Simulation summary

When As2S3Y4 (P-6m2, hexagonal) is calculated with SevenNet-l3i5 (machine-learned potential), the formation energy is -1.60 eV per atom.
We ran r2SCAN on the (110) surface of B2C3Th3 (P2/m, monoclinic) (5.2 Å slab) (remark: doubtful: it includes the strain energy of another functional's geometry) and found that its surface energy is 1.02 J/m².
When a two-dimensional (2D) nanosheet of MoSSe (C2/m, monoclinic) (number of layers: 1) is calculated with r²SCAN+rVV10 (remark: doubtful: it includes the strain energy of another functional's geometry), the formation energy is -0.84 eV per atom.
We ran PBE on the (110) surface of KNaSe (F-43m, cubic) (12.9 Å slab) and found that its electron affinity is 2.10 eV.
When a neutral Hf-on-Zr antisite (next to 6 N) in CHf3N5Zr3 (P2/m, monoclinic) (24-atom supercell, referenced to the pure elements) is calculated with MACE-MPA-0 (machine-learned potential), the formation energy is -0.15 eV.
We ran revPBE on Al2CoMn (P4/mmm, tetragonal) and found that its density of states within about 0.4 eV of the Fermi level is 0.706 states/eV per atom, its spin polarisation near the Fermi level is -55.55 % and its largest spin moment on one atom is 1.697 μB.
When a Nb substitutional on Mo in MoTa (Cmmm, orthorhombic) (25% Nb-doped) is calculated with PBEsol, the density of states within about 0.4 eV of the Fermi level is 0.862 states/eV per atom.
When CGe7Si8 (F-43m, cubic) is calculated with PBEsol, the density is 3.947 g/cm³, the mean distance to the nearest neighbour is 2.254 Å, the lattice constant a is 10.78 Å, the mean distance from C to its 4 nearest neighbours is 2.067 Å and the mean distance from Ge to its 4 nearest neighbours is 2.379 Å.
We ran rev-vdW-DF2 on a two-dimensional (2D) nanosheet of Ge2S5Sc2 (P-3m1, trigonal) (2-layer) and found that its ionization potential is 6.19 eV.
We ran r2SCAN on Ba2O6SnTi (Fm-3m, cubic) and found that its shear modulus (Hill average) is 109.2 GPa, its Young's modulus (Hill average) is 270.6 GPa, its energy of mixing from BaSnO3 and BaTiO3 in the Pm-3m structure is -6.746 meV/atom, its Poisson's ratio (Hill average) is 0.238, its longitudinal speed of sound in a polycrystal is 6.918 km/s and its transverse speed of sound in a polycrystal is 4.055 km/s.
We ran LDA on NaO4TiW (P3m1, trigonal) and found that its density of states within about 0.2 eV of the Fermi level is 0.464 states/eV per atom, its spin polarisation near the Fermi level is 26.88 % and its largest spin moment on one atom is 0.553 μB.
We ran PBEsol on a Sn substitutional on Al in AlLi (R-3m, rhombohedral) (doped at 1 in 16, biaxially strained by +2% in the (111) plane) (remark: doubtful) and found that its density of states within about 0.4 eV of the Fermi level is 0.215 states/eV per atom.
When Ge2MgO6Zn (Cm, monoclinic) is calculated with mBJ (remark: doubtful), the hole mass (harmonic mean over directions) is 2.422 m_e.
We ran PBE on a Ga substitutional on Sn in GeN4SiSn (P2_1/m, monoclinic) (1/4 substitution) and found that its substitution energy is -0.33 eV.
When PbSnSTe (Pmmn) is calculated with r2SCAN, the formation energy is -0.43 eV per atom.
When the (100) surface of FLaTe (P4/nmm, tetragonal) (4.3 Å slab) is calculated with HSE06, the calculated band gap is 2.91 eV.
We ran LDA on a neutral Ta vacancy (site 2 of 2) in NbSe8Ta3 (P-6m2, hexagonal) (36-atom supercell, referenced to the pure elements) (remark: doubtful: it includes the strain energy of another functional's geometry) and found that its formation energy is 4.19 eV.
We ran PBE+D3 on a neutral O vacancy (site 2 of 2) in Au4LaO8Rb (I-4, tetragonal) (28-atom supercell, referenced to the pure elements) (remark: doubtful: it includes the strain energy of another functional's geometry) and found that its formation energy is 1.68 eV.
We ran PBE on a C substitutional on N in BrNTi2 (P-6m2, hexagonal) (-1% biaxial strain in the (0001) plane (indexed on the ordered cell), 1 in 9) and found that its density of states within about 0.4 eV of the Fermi level is 0.574 states/eV per atom.
We ran PBE on the (110) surface of NbMo (I41/amd) (4.5 Å film) and found that its work function is 4.01 eV.
In experiments on undoped O2Si (phase not stated), the band gap is 9.0 eV (300 K). We ran PBE0@PBE on neutral He at an interstitial site in α-cristobalite O2Si (P4_12_12, tetragonal) (24-atom supercell) and found that its calculated widest gap near the Fermi level is 8.505 eV and its calculated gap between filled and empty levels is 8.505 eV.
We ran PBEsol on YScIn2N4 (P2/m) (remark: doubtful: it includes the strain energy of another functional's geometry) and found that its formation energy is -0.89 eV per atom.
We ran rev-vdW-DF2 on a neutral Au vacancy in AuPd2 (Immm, orthorhombic) (Au-rich case, periodic cell with 27 atoms) (remark: doubtful: it includes the strain energy of another functional's geometry) and found that its formation energy is 1.32 eV.
When the (010) surface of monoclinic Ba2BiO6Ta (6.0 Å slab) is calculated with PBEsol, the ionization potential is 5.32 eV.